[r2SCAN meta-GGA] ZnGaON (Pca2₁): rms displacement of O along the a axis at 298 K = 0.074 Å, √⟨u_b²⟩ of O at 298 K = 0.070 Å, root-mean-square displacement of oxygen along the c axis at 298 K = 0.078 Å, rms displacement of N along the a axis at 298 K = 0.067 Å, √⟨u_b²⟩ of N at 298 K = 0.071 Å, root-mean-square displacement of nitrogen along the c axis at 298 K = 0.066 Å
[r2SCAN meta-GGA] MgBeSn₂P₄ (I4̄): root-mean-square displacement of magnesium along the c axis at 298 K = 0.102 Å, rms thermal displacement of Mg atoms normal to the c axis at 298 K = 0.101 Å, root-mean-square displacement of beryllium along the c axis at 298 K = 0.101 Å, rms thermal displacement of Be atoms normal to the c axis at 298 K = 0.101 Å, root-mean-square displacement of tin along the c axis at 298 K = 0.088 Å, rms thermal displacement of Sn atoms normal to the c axis at 298 K = 0.089 Å
[r2SCAN+rVV10] CsHg2Br5 (P21/m): rms displacement of Br along the a axis at 298 K = 0.189 Å, √⟨u_b²⟩ of Br at 298 K = 0.180 Å, root-mean-square displacement of bromine along the c axis at 298 K = 0.200 Å
[r2SCAN meta-GGA] chalcopyrite MgGeP₂: root-mean-square displacement of magnesium along the c axis at 298 K = 0.116 Å, rms thermal displacement of Mg atoms normal to the c axis at 298 K = 0.103 Å, root-mean-square displacement of germanium along the c axis at 298 K = 0.085 Å, rms thermal displacement of Ge atoms normal to the c axis at 298 K = 0.087 Å, root-mean-square displacement of phosphorus along the c axis at 298 K = 0.096 Å, rms thermal displacement of P atoms normal to the c axis at 298 K = 0.089 Å
[r2SCAN+U] BaCoP₂O₇ (P1̄): rms displacement of Ba along the a axis at 298 K = 0.100 Å, √⟨u_b²⟩ of Ba at 298 K = 0.099 Å, root-mean-square displacement of barium along the c axis at 298 K = 0.088 Å, rms displacement of Co along the a axis at 298 K = 0.081 Å, √⟨u_b²⟩ of Co at 298 K = 0.114 Å, root-mean-square displacement of cobalt along the c axis at 298 K = 0.086 Å
[r2SCAN meta-GGA] La₂CuP₂O (C2/m): rms displacement of La along the a axis at 298 K = 0.077 Å, √⟨u_b²⟩ of La at 298 K = 0.073 Å, root-mean-square displacement of lanthanum along the c axis at 298 K = 0.075 Å, rms displacement of Cu along the a axis at 298 K = 0.087 Å, √⟨u_b²⟩ of Cu at 298 K = 0.086 Å, root-mean-square displacement of copper along the c axis at 298 K = 0.099 Å
[r2SCAN meta-GGA] K2PbCu(NO2)6 (Fmmm): rms displacement of K along the a axis at 298 K = 0.209 Å, √⟨u_b²⟩ of K at 298 K = 0.205 Å, root-mean-square displacement of potassium along the c axis at 298 K = 0.236 Å, rms displacement of Pb along the a axis at 298 K = 0.112 Å, √⟨u_b²⟩ of Pb at 298 K = 0.112 Å, root-mean-square displacement of lead along the c axis at 298 K = 0.117 Å
[r2SCAN+rVV10] CsSmZnTe₃ (Cmcm): rms displacement of Cs along the a axis at 298 K = 0.144 Å, √⟨u_b²⟩ of Cs at 298 K = 0.143 Å, root-mean-square displacement of cesium along the c axis at 298 K = 0.194 Å, rms displacement of Sm along the a axis at 298 K = 0.103 Å, √⟨u_b²⟩ of Sm at 298 K = 0.139 Å, root-mean-square displacement of samarium along the c axis at 298 K = 0.108 Å
[r2SCAN+rVV10] K₂NaInCl₆ (P2₁/c): rms displacement of K along the a axis at 298 K = 0.190 Å, √⟨u_b²⟩ of K at 298 K = 0.171 Å, root-mean-square displacement of potassium along the c axis at 298 K = 0.184 Å, rms displacement of Na along the a axis at 298 K = 0.157 Å, √⟨u_b²⟩ of Na at 298 K = 0.148 Å, root-mean-square displacement of sodium along the c axis at 298 K = 0.148 Å
[r2SCAN+U] SrCo(SeO4)2 (R-3): root-mean-square displacement of strontium along the c axis at 298 K = 0.134 Å, rms thermal displacement of Sr atoms normal to the c axis at 298 K = 0.121 Å, root-mean-square displacement of cobalt along the c axis at 298 K = 0.098 Å, rms thermal displacement of Co atoms normal to the c axis at 298 K = 0.080 Å, root-mean-square displacement of selenium along the c axis at 298 K = 0.089 Å, rms thermal displacement of Se atoms normal to the c axis at 298 K = 0.078 Å
[r2SCAN meta-GGA] NaZnHP₂O₇ (P1̄): rms displacement of O along the a axis at 298 K = 0.101 Å, √⟨u_b²⟩ of O at 298 K = 0.098 Å, root-mean-square displacement of oxygen along the c axis at 298 K = 0.103 Å
[r2SCAN meta-GGA] orthorhombic FeTe₂: rms displacement of Fe along the a axis at 298 K = 0.061 Å, √⟨u_b²⟩ of Fe at 298 K = 0.060 Å, root-mean-square displacement of iron along the c axis at 298 K = 0.063 Å, rms displacement of Te along the a axis at 298 K = 0.063 Å, √⟨u_b²⟩ of Te at 298 K = 0.062 Å, root-mean-square displacement of tellurium along the c axis at 298 K = 0.065 Å
[r2SCAN+U] Sr₂FeTaO₆ (P2₁/c): rms displacement of Ta along the a axis at 298 K = 0.053 Å, √⟨u_b²⟩ of Ta at 298 K = 0.054 Å, root-mean-square displacement of tantalum along the c axis at 298 K = 0.053 Å, rms displacement of O along the a axis at 298 K = 0.088 Å, √⟨u_b²⟩ of O at 298 K = 0.094 Å, root-mean-square displacement of oxygen along the c axis at 298 K = 0.089 Å
[r2SCAN+rVV10] BaCaMgSbAs (Cmc2₁): rms displacement of Ba along the a axis at 298 K = 0.113 Å, √⟨u_b²⟩ of Ba at 298 K = 0.101 Å, root-mean-square displacement of barium along the c axis at 298 K = 0.112 Å, rms displacement of Ca along the a axis at 298 K = 0.111 Å, √⟨u_b²⟩ of Ca at 298 K = 0.110 Å, root-mean-square displacement of calcium along the c axis at 298 K = 0.096 Å
[r2SCAN+U] ZnGaCrO4 (Imma): rms displacement of Zn along the a axis at 298 K = 0.070 Å, √⟨u_b²⟩ of Zn at 298 K = 0.069 Å, root-mean-square displacement of zinc along the c axis at 298 K = 0.069 Å, rms displacement of Ga along the a axis at 298 K = 0.058 Å, √⟨u_b²⟩ of Ga at 298 K = 0.065 Å, root-mean-square displacement of gallium along the c axis at 298 K = 0.061 Å
[r2SCAN meta-GGA] Sr₂MnN₃ (Cmce): rms displacement of Sr along the a axis at 298 K = 0.091 Å, √⟨u_b²⟩ of Sr at 298 K = 0.081 Å, root-mean-square displacement of strontium along the c axis at 298 K = 0.077 Å, rms displacement of Mn along the a axis at 298 K = 0.062 Å, √⟨u_b²⟩ of Mn at 298 K = 0.067 Å, root-mean-square displacement of manganese along the c axis at 298 K = 0.060 Å